Calculations on TiYLuBaO6 in Pc with r2SCAN yield a density ρ of 6.84 g/cm³, an E_compound − E_competing phases of 80 meV atom⁻¹ and an E_coh of 6.78 eV/atom.

With Boltzmann equation in r2SCAN+rVV10, with Bi's mass set to 121.8, we obtain for ordered K0.5Na0.5GaBiSb3 in Pmn21 (temperature: 300, mass of: Bi, mass: 121.8) an average lattice thermal conductivity at room temperature (BTE, r2SCAN) with the atomic mass of one element changed of 0.90 W/m·K, a maximum directional κL at room temperature from the r2SCAN phonon Boltzmann transport equation with one element's mass modified of 1.78 W/m·K, a lattice thermal conductivity along the least conductive direction at room temperature (BTE, r2SCAN, one element's atomic mass modified) of 0.44 W/m·K, a ratio of κph along the most conductive direction to that along the least conductive at room temperature with one element assigned a different mass (Boltzmann transport, r²SCAN meta-GGA) of 4.07, a r2SCAN BTE isotope-pure κph at room temperature, averaged over directions, with one element assigned a different mass of 0.91 W/m·K and an average phonon linewidth-to-frequency ratio at room temperature from the r2SCAN Boltzmann transport equation with the mass of one element modified of 2.78 %.

With PBEsol, we obtain for the (111) surface of TiNbRu2 in P4/mmm a surface formation energy of 2.74 J m-2.

With r2SCAN, we obtain for InZnHgCuTe4 in I-4 an enthalpy of formation of -0.37 eV/atom.